Simulation summary

* Cu(111) (clean) vs. a-SiO$_2$ (4.1 OH nm⁻²), initial uptake of bis(diethylamino)silane with no inhibitor, at 10 Pa precursor: transition-state theory on r2SCAN+rVV10 (no better than guessing on published processes) (remark: this method missed its lab check on sticking probabilities; first steps on ideal surfaces, not a film's selectivity; one patch of a glass that a learned potential made; the reference surface relaxed to a lower form; the slab has a lower form; this approach missed its lab check on selectivity; uptake on Cu(111) may be too high) log10 of the uptake rate on Cu(111) over that on SiO2 (150 °C) 0.3, log10 of the uptake rate on Cu(111) over that on SiO2 (250 °C) 1.5, log10 of the uptake rate on Cu(111) over that on SiO2 (350 °C) 2.6
* RbBi2 [Fd-3m], r2SCAN structure: LAK + Boltzmann transport with a constant relaxation time (remark: the same calculation in r2SCAN missed its lab check on Hall coefficients for a constant mean free path; without dispersion, so weakly bound layers or chains may lie too far apart) ordinary weak-field Hall coefficient at 295 K (negative if electron-like) -0.774 ×10⁻¹⁰ m³/C
* perovskite-structured BaZrO$_3$, I4/mcm phase, (001) film, biaxial strain of -2%, a ≤ b in pseudocubic notation: PBEsol (remark: the same calculation in PBEsol on the r2SCAN+rVV10 structure missed its lab check) optical permittivity along a 4.94, optical permittivity along b 4.94, optical permittivity along c 5.00
* a-TiO$_2$ slab with 4.1 surface OH per nm², reaction O-[C5H13O2Si]* + HfCl4 → O-HfCl3* + [C5H13O2Si]Cl* at a full inhibitor layer of trimethoxy(propyl)silane (bound by Si(nPr)(OMe)3 + H* → SiC5H13O2* + CH4O; 2.0 per nm²), less one molecule per cell,, 1.46 nm² surface unit cell: optB88-vdW//r2SCAN+rVV10 (remark: not checked against measurements; one patch of a glass that a learned potential made; other bonds change too) reaction energy (from the separated reactants to the adsorbed products) -0.67 eV
* AlH$_3$(N(CH$_3$)$_3$)* → AlH$_3$* + N(CH$_3$)$_3$* on the Co(0001) surface: rev-vdW-DF2 (remark: this method missed its lab check; it probably has a faster way to split; no saddle, and the path may rise further) energy of the proposed path's top above the adsorbed reactant 1.57 eV, energy of the proposed path's top relative to the gas-phase reactant -1.34 eV
* amorphous multicomponent oxide with In, Ga and Zn cations in a mole ratio of 4:2:3, O atom (bonded to 3 In; 2.79 Å from the defect) at an O vacancy holding one H (charge +1; as H on metal; the missing O was bonded to 3 In; nearest metals In at 2.0 Å, In at 2.5 Å, Zn at 2.8 Å, In at 2.9 Å and In at 3.3 Å): r2SCAN (remark: such values missed their lab check; a learned potential made the glass) quadrupole coupling C_Q of ¹⁷O 5.63 MHz, field-gradient asymmetry η 0.72
* diamond cubic Si [Fd-3m], interstitial N next to interstitial O, charge 0, spin 1/2, about Cs symmetry, nucleus: N with 3 Si at 1.72 to 1.75 Å, part of the defect, 1.72 Å from the atom with the most spin: DD-PBE0 on HSE06 geometries (remark: this charge is never the stable one) isotropic ¹⁴N hyperfine coupling a 6.30 MHz, axial ¹⁴N hyperfine coupling b (A∥ = a + 2b) 0.76 MHz, quadrupole coupling eQVzz/h of ¹⁴N -2.12 MHz, net spin on the atom (in its Voronoi cell) 0.018 electrons
* β-gallium(III) oxide, Si$_\text{Ga}$–V$_\text{Ga}$ pair, charge -1, spin 1/2, on the Ga site with 4 O at a mean 1.84 Å and the Ga site with 4 O at a mean 1.84 Å, about Cs symmetry, nucleus: Ga with 4 O at 1.83 to 1.87 Å, 4.14 Å from the atom with the most spin, mean of 2 alike: r2SCAN on HSE06 geometries (remark: this charge is never the stable one; the isotropic part lacks core polarization; in a test radical the isotropic part was over 25% off the all-electron value) isotropic ⁶⁹Ga hyperfine coupling a -10.7 MHz, axial ⁶⁹Ga hyperfine coupling b (A∥ = a + 2b) 0.86 MHz
* addition reaction RuO$_4$ + H$_2$ → RuO$_2$(OH)$_2$ in the gas phase: PBE0-D3(BJ)//ωB97X-D3(BJ) (remark: not checked against measurements) activation enthalpy at 298 K (from separated reactants, singlet path) 44.6 kJ/mol
* Ta(HF)NF$_3$* dissociation into TaNF$_3$* + HF* on the nitrogen-terminated (10$\bar{1}$1) surface of ε-TaN: harmonic transition-state theory on r2SCAN+rVV10//rev-vdW-DF2 (remark: the same calculation in rev-vdW-DF2 missed its lab check on barriers; freeing the products takes more than this barrier; only an estimate, as no saddle converged; a reactant or product has no intact minimum; further bonds break past the saddle) log10 of the forward rate constant in s⁻¹ (200 °C) 12.4, log10 of the forward rate constant in s⁻¹ (300 °C) 12.4, log10 of the forward rate constant in s⁻¹ (400 °C) 12.4
* N on O's site in amorphous In-Ga-Zn oxide (In:Ga:Zn = 2:1:2), at an O site originally bonded to Ga at 1.80 Å, Zn at 1.96 Å, In at 2.10 Å: r2SCAN (remark: a learned potential made the glass; not checked against measurements, and a related check on crystals missed; a single hole may be bound too weakly; one site in one model) transition level below conduction band (+1/0) 1.14 eV, transition level below conduction band (0/-1) 0.26 eV, transition level above valence band (+1/0) 0.02 eV, transition level above valence band (0/-1) 0.90 eV
* LiNi2Si [Fm-3m]: RPBE lattice constant a 5.5971 Å